- Na$_{3}$Ag$_{3}$Sb$_{2}$ (space group R$\bar{3}$m, #166): r2SCAN+rVV10 calculated E$_{gap}$ 0.60 eV
- Hf$_{2}$TiGeO$_{8}$ (space group Cmmm, #65): hybrid DFT (HSE06) calculated E$_{gap}$ 3.38 eV
- AgCuF6 (space group P312): r2SCAN+D4 calculated E$_{gap}$ 0.75 eV
- SnGe$_{6}$C (space group R3m, #160): GAM calculated E$_{gap}$ 0.00 eV
- Rh3In (space group Pm-3m), on the lattice of Pt3In: HISS calculated E$_{gap}$ 0.00 eV
- ordered Ba$_{0.25}$Sr$_{0.75}$S (space group P4/mmm, #123): GW (G0W0 from HSE06) calculated E$_{gap}$ 4.18 eV
- FrK$_{4}$Br$_{5}$ (space group Immm, #71): hybrid DFT (HSE06) calculated E$_{gap}$ 5.19 eV
- Au2CdSiSeS2Te (space group Cm): hybrid DFT (HSE06) calculated E$_{gap}$ 0.97 eV
- SiC (space group P-6m2), -3% uniaxial strain along [0001], other dimensions held: hybrid DFT (HSE06) calculated E$_{gap}$ 2.47 eV [experimental value: unstrained SiC (phase not stated): band gap = 3.25 eV]
- YScC (space group P2/m, #10), +0.8% uniaxial strain along [010]: hybrid DFT (HSE06) calculated E$_{gap}$ 0.00 eV
- ScHf2Pt3 (space group P4/mmm): TM calculated E$_{gap}$ 0.00 eV
- ordered NaSn$_{0.5}$Ge$_{0.5}$Br$_{3}$ (space group R3, #146): hybrid DFT (HSE06) (remark: doubtful: the cell's symmetry or starting geometry may have kept it from a lower structure) calculated E$_{gap}$ 2.32 eV